At the SCAN level, LuPtSn [P$\bar{6}$2m] (+3% biaxial strain in the (0001) plane, other dimensions held) shows a theoretical band gap of 0.0 eV.

At the HSE06@PBE level, ordered Mg$_{0.5}$Hg$_{0.5}$Se [P3m1] shows a theoretical band gap of 1.2 eV.